Computed values

N12 run on InO7Ti2Tl (No. 5) (remark: doubtful: it includes the strain energy of another functional's geometry) finished: energy of mixing from In2Ti2O7 and Tl2Ti2O7 in the C2/m structure = -0.330 meV/atom